Simulation summary

Q: What does PBEsol give for Co2PtCu2 (space group Immm)?
A: The net spin moment is 0.68 Bohr magnetons per atom.

Task: estimate the PBEsol result for Ni4 Rh3 (space group I4/mmm, #139).
Answer: net spin moment 0.50 Bohr magnetons per atom